DFT results

## Ta replacing one Si atom at a depth of 3.1 Å in Ni-terminated δ-Ni₂Si(100), indices refer to a cell with b < a < c
RPBE on rescaled rev-vdW-DF2 geometries results
remark: the same calculation in rev-vdW-DF2 missed its lab check on pure metals; the clean slab may be magnetic
E_f(Ta_Si) with respect to solid Ta and Si: 1.55 eV

## isolated Ru_ad on Rh(111) with a 1/4 ML C adlayer
GGA-PBEsol results
remark: the same calculation in r2SCAN+rVV10 missed its lab check on metal adatoms; the added element's arrangement is assumed; one such structure, met by chance
free-atom-referenced adsorption energy once the atom has entered or restructured the surface: -8.529 eV